At the DFT-r2SCAN level, Ti2CuPd5 (I4/mmm) ((001) in-plane biaxial strain of -1.2%) shows a cell parameter a of 5.481 Å, a c of 7.644 Å, a mass per unit volume of 10.00 g cm⁻³, a mean nearest-neighbour (NN) spacing of 2.721 Å, a minimum first-shell coordination distance d_min of Pd of 2.721 Å and a longest Pd–neighbour distance in the first coordination sphere of 2.740 Å.